Computed values

Task: estimate the RPBE on rescaled r2SCAN geometries result for a freestanding 1.13-nm-thick (101)-oriented thin film of Al3Ti (I4/mmm) (D0₂₂ structure, 13 atomic layers, Al-terminated on both faces with the cut 0.87 Å above the next Al layer, 300 K, current along [1-1-1]) (remark: not checked against measurements).
Answer: ballistic conductance per unit width at E − EF = -0.2 eV 7.20 G₀/nm, ballistic conductance per unit width at E − EF = -0.1 eV 6.63 G₀/nm, ballistic conductance per unit width at E − EF = +0.1 eV 4.35 G₀/nm and ballistic conductance per unit width at E − EF = +0.2 eV 3.96 G₀/nm

Task: estimate the PBEsol + non-self-consistent spin-orbit coupling on rescaled r2SCAN geometries result for a freestanding 0.38-nm-thick (111)-oriented thin film of TaN (Fm-3m) (3 atomic layers, Ta-terminated on both sides, T = 300 K, transport along [10-1]) (remark: not checked against measurements).
Answer: ballistic conductance per unit width at E − EF = -0.2 eV 4.85 G₀/nm, ballistic conductance per unit width at E − EF = -0.1 eV 5.01 G₀/nm, ballistic conductance per unit width at E − EF = +0.1 eV 5.47 G₀/nm and ballistic conductance per unit width at E − EF = +0.2 eV 5.61 G₀/nm

Task: estimate the PBEsol on rescaled r2SCAN geometries result for a freestanding 0.67-nm-thick (100)-oriented thin film of NbP (I4_1md) (4 atomic layers thick, top surface covered by an ordered fluorine overlayer at 2.6 atoms nm⁻², T = 300 K, current ∥ [010]) (remark: not checked against measurements).
Answer: ballistic conductance per unit width G/W 3.34 G₀/nm, conductance per unit cross-section in the ballistic limit 0.389 ×10¹⁵ S/m², area-normalized ballistic conductance relative to bulk 6.04, ratio of electrical conductivity to that of the bulk for a common constant relaxation time 3.10 and ballistic conductance relative to the clean film along the same crystal direction 0.802

Task: estimate the PBEsol on rescaled r2SCAN geometries result for a free-standing 1.91 nm thick (001) film of RhSi (Pnma) (24 atomic layers, both faces Si-terminated and cut 0.93 Å above the next Rh layer, 300 K, current along [010]) (remark: not checked against measurements).
Answer: ballistic conductance per unit width at E − EF = -0.2 eV 8.94 G₀/nm, ballistic conductance per unit width at E − EF = -0.1 eV 7.35 G₀/nm, ballistic conductance per unit width at E − EF = +0.1 eV 12.6 G₀/nm and ballistic conductance per unit width at E − EF = +0.2 eV 14.8 G₀/nm